Calculated properties

With r2SCAN meta-GGA, we obtain for Y2Sc2GaN5 in Immm a formation energy per atom of -1.56 eV per atom. With HSE06 hybrid DFT, we obtain for hexagonal BiAgSr in P6_3mc a formation energy per atom of -0.72 eV per atom. With optB88-vdW, we obtain for Co2PtNi2 in C2/m (remark: doubtful: it includes the strain energy of another functional's geometry) a formation energy per atom of -0.02 eV per atom. With PET-OMat-S (machine-learned potential), we obtain for HfZr3Ta4N4 in I4mm a formation energy per atom of -1.18 eV per atom.